Task: estimate the r2SCAN meta-GGA result for V6CoGa (Pm-3).
Answer: shear modulus 96 GPa and Young modulus 250 GPa

Task: estimate the r2SCAN meta-GGA result for the Cu4Ge11Te13 (001) surface (#8) (remark: may be polar).
Answer: surface energy per unit area 0.2 J m⁻²

Task: estimate the HSE06 hybrid DFT result for MoAlF6 (#148) (temperature: 300) (remark: without scattering by spins).
Answer: largest principal value of the lattice thermal conductivity tensor at 300 K (HSE06, phonon BTE) 8.24 W/m·K, κ_L,avg (300 K, isotopically pure, BTE, HSE06) 6.70 W/m·K, a-axis lattice thermal conductivity at 300 K (BTE, HSE06) 5.89 W/m·K, lattice contribution to the thermal conductivity along b at 300 K (Boltzmann transport, HSE06 hybrid functional) 5.89 W/m·K and HSE06 lattice thermal conductivity κ_lat in the c direction at 300 K from the phonon Boltzmann equation 8.24 W/m·K

Task: estimate the Boltzmann equation in r2SCAN result for Al6OsFe8Si9 (#2) (temperature: 300, grain: 50).
Answer: average relative linewidth ⟨Γ/ω⟩ at 300 K from the r2SCAN phonon Boltzmann equation 0.82 % and relative coherence contribution to the lattice thermal conductivity at 300 K (BTE, r2SCAN) 7.99 %

Task: estimate the a learned potential result for Al4Zn4MgCaGe4 (#164) (pair: Ca Mg).
Answer: lowest two-atom swap energy from a machine-learned potential (MLIP-relaxed cells, no DFT relaxation) 0.15 eV and MLIP energy of the most stable alternative ordering relative to the crystal (smallest cells, or any cell if clearly below the crystal, relaxed with the MLIP but not DFT) 2 meV/atom

Task: estimate the r2SCAN+rVV10 result for BiAgPdMgNaSb (#160) (remark: with spin-orbit coupling).
Answer: energy relative to the most stable decomposition products 131 meV/atom

Task: estimate the r2SCAN+rVV10 result for PbCa2SrTe4 (#123).
Answer: volumetric mass density 5.41 g/cc, energy relative to the most stable decomposition products 17 meV/atom and cohesive energy E_c 4.01 eV per atom

Q: What does r2SCAN meta-GGA give for AlPdMg4Ca (#63)?
A: The net magnetic moment μ is 0.0 μB/atom.

Q: What does r2SCAN meta-GGA give for Ti3Sc2YB12 (#183)?
A: The net magnetic moment μ is 0.0 μB/atom.

Task: estimate the r2SCAN+rVV10 result for AuCuDy2Sr2Te6 (#11).
Answer: volumetric mass density 7.12 g/cc and energy relative to the most stable decomposition products 4 meV/atom

Experimentally, Al2O3 (hexagonal, R-3c) has a density of 3970 kg/m³. Experimentally, Al2O3 (phase not stated) has a cohesive energy of 3081.9 kJ/mol (atomization enthalpy from thermochemical formation enthalpies).
Q: What does r2SCAN meta-GGA give for Al2O3 (#8)?
A: The volumetric mass density is 3.41 g/cc, the energy relative to the most stable decomposition products is 37 meV/atom and the cohesive energy E_c is 6.41 eV per atom.

Task: estimate the the Bethe-Salpeter equation for an X-ray absorption spectrum (on r2SCAN's bands) result for VOF3 (#113).
Answer: BSE absorption cross-section at the first O K-edge peak 4.79 Mb

Q: What does r2SCAN, for the best-conducting or the mean polarisation give for MoV2Sr3O9 (#123)?
A: The energy of the lowest-lying plasmon mode for the most conducting or the mean polarization is 1.84 eV.

Q: What does r2SCAN meta-GGA give for BiNi2Hf2KSb2 (#156)?
A: The calculated electronic band gap is 0.0 eV.

Q: What does HSE06 hybrid DFT give for CoTl2LiF6 (#225)?
A: The calculated electronic band gap is 1.9 eV.

Task: estimate the HSE06 hybrid DFT result for Sn2SrP2 (#166).
Answer: E_form -0.5 eV per atom

Measurements on ZnSiAs2 (I-42d) find a formation enthalpy of -92.9 kJ/mol.
Q: What does HSE06 hybrid DFT give for chalcopyrite ZnSiAs2?
A: The E_form is -0.3 eV per atom.

Q: What does r2SCAN meta-GGA give for the Zn2MgSe2S (11-20) surface (#156)?
A: The surface energy per unit area is 0.5 J m⁻².

Q: What does r2SCAN, for the best-conducting or the mean polarisation give for NiPt3Si4 (P21/m) (remark: above a zero of ε1 at 1.26 eV that is too damped to count)?
A: The energy of the lowest-lying plasmon mode for the most conducting or the mean polarization is 20.77 eV.

Task: estimate the r2SCAN meta-GGA result for the Ti2PoO6 (20-3) surface (#12).
Answer: surface energy per unit area 0.9 J m⁻²

Q: What does the Bethe-Salpeter equation (on r2SCAN's bands) give for BaTe2O6 (#63) (gap: G0W0)?
A: The S_1 exciton binding energy (BSE) is 0.512 eV, the energy of the first bright exciton relative to the lowest singlet exciton is 6 meV, the E(first non-dark singlet) − E(S_1) is 6 meV, the total oscillator strength f_tot of the first bright exciton is 0.72 per nm³, the polarization-maximized oscillator strength of the lowest bright excitonic transition is 2.1 per nm³ and the ΔE_ST is 121.0 meV.

Q: What does r2SCAN+rVV10 give for the SnBeLi2Te4 (111) surface (#6) (remark: perhaps lowered by a distortion)?
A: The surface energy per unit area is 0.4 J m⁻².

Q: What does r2SCAN meta-GGA give for V2Ti4Bi3K3O18 (#6)?
A: The V/N is 13 Å^3/atom.

Task: estimate the r2SCAN+D4 result for Sb2As4Te3 (#164).
Answer: V/N 27 Å^3/atom